compound; case; functional; remark; isotropic component of the aluminum-27 hyperfine interaction [MHz]; ²⁷Al anisotropic hyperfine constant b (A∥ = a + 2b) [MHz]
aluminum nitride; substitutional Hf impurity at the Al site adjacent to a substitutional Hf impurity at the Al site, charge -1, spin 1/2, about Cs symmetry, nucleus: Al with 4 N at 1.80 to 1.90 Å, 3.2 Å from the atom with the most spin, mean of 2 alike; DD-PBE0 on HSE06 geometries; the isotropic part lacks core polarization; 15.8; 1.17